First-principles data

crystal & system & functional & remark & minimum Hf–O bond length [Å] & max. Hf-O bond distance [Å] & Hf–F bond length to the adsorbate [Å] \\
\hline
clean monoclinic HfO$_{2}$(001) surface & surface Hf atom (bonded to 6 O, and to F of the adsorbate; 1.1 Å below the adsorbate-free surface's top heavy atom) beside reacted BF3 (split into BF2 (on Hf and O) and F (on Hf)), adsorbate coverage of 0.95 per nm² & r2SCAN+rVV10 & the surface is metastable, as it has a lower form; other products may be lower & 2.03 & 2.52 & 2.19 \\